First-principles data

formula; symmetry; system; measured; method; result
Mo3SClF23; P1; -; -; optB86b-vdW; mass density 3.11 g/cm3
Mg2Zn7InSbTeO16; C2221; -; -; HSE06; mass density 5.86 g/cm3
PbBe4TiO7; F-43m; -; -; r²SCAN; "mass density 5.82 g/cm3; energy above the lowest-energy combination of other phases 27 meV/atom; E_coh 6.06 eV per atom"
Ag3Sn; Amm2; -; Ag3Sn (Pmmn): density = 9.83 g/cm³ (aged filings); r²SCAN; "mass density 9.67 g/cm3; energy above the lowest-energy combination of other phases 41 meV/atom; E_coh 2.93 eV per atom; Fermi-level density of states 0.25 per eV per atom"
Sc3HfOs8; P3m1; -; -; r²SCAN; "mass density 15.38 g/cm3; E_coh 7.37 eV per atom; Fermi-level density of states 0.848 per eV per atom"
TiWC2; R-3m; -; -; r²SCAN; "mass density 10.42 g/cm3; energy above the lowest-energy combination of other phases 110 meV/atom; E_coh 7.47 eV per atom; Fermi-level density of states 0.29 per eV per atom"
BeGa2SiN4; I-4; -; -; PBEsol; "mass density 4.96 g/cm3; energy above the lowest-energy combination of other phases 24 meV/atom"
ordered BeTe0.25Se0.75; Pmm2; -; -; r²SCAN+rVV10; "mass density 4.53 g/cm3; energy above the lowest-energy combination of other phases 28 meV/atom; E_coh 4.06 eV per atom"
K3Ba2La3Pt4Zn4C12; P-3m1; -; -; r²SCAN+rVV10; "mass density 5.79 g/cm3; energy above the lowest-energy combination of other phases 24 meV/atom; E_coh 5.56 eV per atom; Fermi-level density of states 0.40 per eV per atom"
Ga2Sb4O8S; P-421c; -; -; r²SCAN+rVV10; "mass density 6.01 g/cm3; energy above the lowest-energy combination of other phases 103 meV/atom; E_coh 4.29 eV per atom"
Lu15Co16Ni17; F-43m; -; -; r²SCAN; "mass density 10.97 g/cm3; energy above the lowest-energy combination of other phases 59 meV/atom; E_coh 4.86 eV per atom; Fermi-level density of states 0.78 per eV per atom"
BaSc2O; P-4m2; no spin; -; r²SCAN; "mass density 3.45 g/cm3; E_coh 4.73 eV per atom; Fermi-level density of states 1.058 per eV per atom"
CuAl; Pmma; -; CuAl (body-centered orthorhombic): density = 5.13 g/cm³; r²SCAN; "mass density 5.80 g/cm3; energy above the lowest-energy combination of other phases 36 meV/atom; E_coh 3.95 eV per atom; Fermi-level density of states 0.17 per eV per atom"
Rb2CuVTe2Se2; C2/c; -; -; PBEsol; "mass density 4.62 g/cm3; energy above the lowest-energy combination of other phases 2 meV/atom"
RbLuO2; R-3m; -; density = 7.6 g/cm³; r²SCAN; "mass density 7.48 g/cm3; energy above the lowest-energy combination of other phases -98 meV/atom; E_coh 5.64 eV per atom"
InAl2F9; P321; -; -; r²SCAN; "mass density 3.84 g/cm3; energy above the lowest-energy combination of other phases 28 meV/atom; E_coh 4.94 eV per atom"
TiPd3; P63/mmc; -; -; r²SCAN; "mass density 10.32 g/cm3; energy above the lowest-energy combination of other phases 14 meV/atom; E_coh 4.89 eV per atom; Fermi-level density of states 0.46 per eV per atom"
SnTaS3; P1; -; -; r²SCAN+rVV10; "mass density 5.93 g/cm3; energy above the lowest-energy combination of other phases 20 meV/atom; E_coh 5.13 eV per atom; Fermi-level density of states 0.33 per eV per atom"
Sn3O4F4; C2/c; -; -; r²SCAN+rVV10; "mass density 5.95 g/cm3; E_coh 4.55 eV per atom"
Th4TiN5; Pmmn; -; -; r²SCAN; "mass density 10.96 g/cm3; energy above the lowest-energy combination of other phases 74 meV/atom; E_coh 6.94 eV per atom; Fermi-level density of states 0.38 per eV per atom"
Li4Ca3Ge2N6; C2/m; -; -; r²SCAN+rVV10; "mass density 3.60 g/cm3; energy above the lowest-energy combination of other phases -32 meV/atom; E_coh 4.21 eV per atom"
rhenium disilicide (ReSi2); I4/mmm; without spin polarization; ReSi2 (tetragonal, MoSi2 type, I4/mmm): density = 10.71 g/cm³; r²SCAN; "mass density 10.28 g/cm3; E_coh 5.78 eV per atom; Fermi-level density of states 0.398 per eV per atom"
CrTiO3; P-1; -; -; r²SCAN+U; "mass density 4.79 g/cm3; energy above the lowest-energy combination of other phases 23 meV/atom"
ScAl13As14; R3; -; -; r²SCAN+rVV10; "mass density 3.71 g/cm3; energy above the lowest-energy combination of other phases 54 meV/atom; E_coh 4.04 eV per atom"